Calculations on AgIn2AsSe2 (space group I-4m2, no. 119) with HSE06 yield a formation energy of -0.49 eV/atom. Calculations on Cs2NaMnH6 (space group P-3m1, no. 164) with MACE-MPA-0 (machine-learned potential) yield a formation energy of -0.21 eV/atom. With r2SCAN, we obtain for VMoB2 (space group Amm2) a formation energy of -0.73 eV/atom. With PBEsol, we obtain for Cs2Tl3I2Br3 (space group C2/m) a formation energy of -1.20 eV/atom. With r2SCAN, we obtain for CoNi3Ge2 (space group P4mm) a formation energy of -0.16 eV/atom. Calculations on SrCd2F6 (space group C2/m) with PBEsol yield a formation energy of -2.70 eV/atom. Calculations on In5P4Sb (space group R3m, no. 160) with PBEsol yield a formation energy of -0.14 eV/atom. With LDA, we obtain for ZnPbP2 (space group Aem2, no. 39) (remark: doubtful: it includes the strain energy of another functional's geometry) a formation energy of 0.03 eV/atom. Calculations on HfZrZnCuSn4 (space group Pmm2, no. 25) with r2SCAN yield a formation energy of -0.26 eV/atom. Calculations on GaAlP2 (space group Cm) with MACE-MPA-0 (machine-learned potential) yield a formation energy of -0.52 eV/atom. With r²SCAN+rVV10, we obtain for CrTiCl5 (space group Immm) (remark: doubtful: it includes the strain energy of another functional's geometry) a formation energy of -1.56 eV/atom. Calculations on Na4AuI2Cl (space group P-1, no. 2) with PBEsol yield a formation energy of -1.13 eV/atom. With vdW-DF-cx, we obtain for Mo3Pt5 (space group Cmmm, no. 65) (remark: doubtful: it includes the strain energy of another functional's geometry) a formation energy of -0.23 eV/atom. Calculations on MoReTe4 (space group P2_1/m, no. 11) with r²SCAN+D3(BJ) yield a formation energy of -0.14 eV/atom. With PBEsol, we obtain for TiRh2Al5 (space group Cm, no. 8) a formation energy of -0.53 eV/atom. Calculations on Ta2TiGe3C6 (space group P3m1, no. 156) with LDA (remark: doubtful: it includes the strain energy of another functional's geometry) yield a formation energy of 0.30 eV/atom. Calculations on AuBiS2 (space group R-3m, no. 166) with r2SCAN yield a formation energy of -0.09 eV/atom. Calculations on LiZnCl3 (space group Cmc2_1, no. 36) with HSE06+D3(BJ) (remark: doubtful: it includes the strain energy of another functional's geometry) yield a formation energy of -1.61 eV/atom. With optB86b-vdW, we obtain for La2AgPb (space group Fm-3m) a formation energy of -0.46 eV/atom. Calculations on Cs2Cd2AsBi (space group P4mm, no. 99) with LDA yield a formation energy of -0.39 eV/atom. With HSE06+D3(BJ), we obtain for SeO2 (space group P2_1, no. 4) (remark: doubtful: it includes the strain energy of another functional's geometry) a formation energy of -0.65 eV/atom. Measurements on SeO2 (P42/mbc) find a formation enthalpy of -226.4 kJ/mol (298 K, rotating-bomb calorimetry). With r2SCAN, we obtain for Pd3Mg7 (space group Im-3m) a formation energy of -0.41 eV/atom. With PBEsol, we obtain for Mg2HgZnS4 (space group P3m1) a formation energy of -0.93 eV/atom. Calculations on Rh3ReAs4 (space group Pm, no. 6) with LDA (remark: doubtful: it includes the strain energy of another functional's geometry) yield a formation energy of -0.35 eV/atom. With vdW-DF3-opt2, we obtain for NaHg2GaS4 (space group I-42m) (remark: doubtful: it includes the strain energy of another functional's geometry) a formation energy of -0.61 eV/atom. Calculations on CsHN2MoO9 (space group P21/c) with WC (remark: doubtful: it includes the strain energy of another functional's geometry) yield a formation energy of -1.07 eV/atom. Calculations on Ni2HfSi (space group Pmma, no. 51) with r2SCAN yield a formation energy of -0.60 eV/atom. With PBEsol+D3(BJ), we obtain for Cs2N3Br (space group P4/mbm, no. 127) a formation energy of -1.08 eV/atom. Calculations on PbSnHgTe3 (space group Imm2, no. 44) with r2SCAN yield a formation energy of -0.25 eV/atom. Calculations on CaCu2In (space group R-3m, no. 166) with MACE-MPA-0 (machine-learned potential) yield a formation energy of -0.16 eV/atom. Calculations on LaTaP2 (space group R-3m, no. 166) with r2SCAN yield a formation energy of -1.20 eV/atom. With MS-PBEl, we obtain for CuCoGe (space group P-62m, no. 189) (remark: doubtful: it includes the strain energy of another functional's geometry) a formation energy of -0.07 eV/atom.